{"compound": "tetragonal VWPd", "space_group": "P4/nmm", "method": "DFT-PBEsol", "remark": "doubtful: the cell and its end members may not have kept one structure", "excess enthalpy over a mechanical mixture of P4/nmm V2Pd and P4/nmm W2Pd [meV/atom]": 46.07}